Within r2SCAN+rVV10//rev-vdW-DF2, scission of surface-bound Ti(NH2)(HI) into surface-bound Ti(NH2) and HI on the N/Ti termination of TiN(100) (remark: the same calculation in rev-vdW-DF2 missed its lab check; the top lies below the separated reactants or products) is found to have an activation barrier relative to the adsorbed reactant of 0.48 eV. Within optB88-vdW//rev-vdW-DF2, the elementary step RuH(PF2)(PF3)* + * → RuH(PF3)* + PF2* on Ru(0001) (remark: the same calculation in rev-vdW-DF2 missed its lab check; the barrier may be too low, as DFT didn't follow the whole path; an earlier saddle may be higher) is found to have an activation barrier relative to the adsorbed reactant of 0.72 eV. Within RPBE//rev-vdW-DF2, the elementary step Ir(cyclo-CCHCHCHCH)(C2H4)2* → Ir(C2H4)2* + cyclo-CCHCHCHCH* on IrAl(110) (Al/Ir-terminated) is found to have an activation barrier relative to the adsorbed reactant of 0.53 eV. Within RPBE//rev-vdW-DF2, the reaction Mo(PF)F2* → MoF2* + PF* on Mo(110) is found to have an activation barrier relative to the adsorbed reactant of 0.42 eV. the reaction Co(tmeda)Cl2* → CoCl2* + tmeda* on Al/Co-terminated CoAl(110) (tmeda: tetramethylethylenediamine) was studied in RPBE//rev-vdW-DF2 (remark: may include the slab's own magnetism; only an estimate, as no saddle converged), where its activation barrier relative to the adsorbed reactant equals 0.87 eV and its transition-state level on the energy profile, with the gas-phase reactant as zero equals 0.71 eV. Within r2SCAN+rVV10//rev-vdW-DF2, the reaction vtms* → Si(CH3)2(CHCH2)* + CH3* on Cu(111) (vtms: vinyltrimethylsilane, SiC5H12) (remark: the same calculation in rev-vdW-DF2 missed its lab check) is found to have an activation barrier relative to the adsorbed reactant of 1.32 eV and a transition-state level on the energy profile, with the gas-phase reactant as zero of 0.41 eV. SiH3CH3* → SiH2CH3* + H* on F-precovered, Si-terminated tetragonal MoSi2(112) (14.5 F/nm²) (simulation cell of 1.24 nm² in the surface plane) was studied in optB88-vdW//rev-vdW-DF2 (remark: the same calculation in rev-vdW-DF2 missed its lab check on clean surfaces' barriers; the surface itself rearranges; the layer has a lower arrangement that the search missed; the layer rearranges into a higher form than its reference, and a lower one may exist; may include a further rebuilding of the surface), where its activation barrier relative to the adsorbed reactant equals 0.86 eV and its activation barrier for the back reaction starting from separately adsorbed products equals 0.93 eV. Within rev-vdW-DF2, the reaction Co(NO)* → Co* + NO* on Si-terminated CoSi2(111) precovered with 2.7 Co per nm² (1.12 nm² cell) (remark: this method missed its lab check on clean surfaces' barriers; the program warned about an electronic state) is found to have an activation barrier relative to the adsorbed reactant of 1.46 eV, an activation barrier for the back reaction starting from separately adsorbed products of 1.55 eV and a change in transition-state energy from the clean surface, with both energies relative to the gas of 0.23 eV.